Simulation summary

We ran LAK on r2SCAN geometries on an O atom (bonded to 4 Ga; 2.74 Å from the defect) at an O vacancy with one H 3.9 Å away (charge +1; as H on metal; the missing O was bonded to 3 Ga; the metals nearest to the vacant site are Ga at 1.8 Å, Ga at 2.1 Å, Ga at 2.4 Å, Ga at 2.9 Å and Ga at 3.2 Å) in a-Ga-Zn-O (cation ratio Ga:Zn = 5:1) (remark: such values missed their lab check; a learned potential made the glass) and found that its ¹⁷O quadrupole coupling constant (C_Q) is -2.39 MHz.

We ran HSE06 on r2SCAN geometries on an O atom (bonded to 2 Ga and 1 Zn; 3.29 Å from the defect) at an O vacancy holding one H (charge +1; as H on metal; the missing O was bonded to 2 Ga and 2 Zn; nearest metals Zn at 1.8 Å, Ga at 1.9 Å, Ga at 2.4 Å, Zn at 2.4 Å and Ga at 3.5 Å) in amorphous In-Ga-Zn-O (In:Ga:Zn = 1:3:6) (remark: such values missed their lab check; a learned potential made the glass) and found that its ¹⁷O quadrupole coupling constant (C_Q) is 4.86 MHz.